Task: estimate the RPBE on rescaled r²SCAN geometries result for cleavage fracture on a (111) plane decorated with Si_Cu substitutional defects in Cu (copper) (Fm-3m) (Γ_Si = 4.52 nm⁻² (1 per 4 primitive 2D cells), cell charge q = 0, cleaved between atomic planes spaced by 2.06 Å) (remark: the same calculation in r2SCAN missed its lab check).
Answer: change in relaxed work of separation per Si atom (bulk-to-surface segregation energy, negative if embrittling) -0.31 eV and relative change in relaxed cleavage energy compared with the pristine crystal -9.7 %